Task: estimate the SevenNet-0 (machine-learned potential) result for I_{Se} (site 3 of 3) in La₆GeSe₅ (space group C2/m) (1 of 15 replaced).
Answer: substitution energy 1.68 eV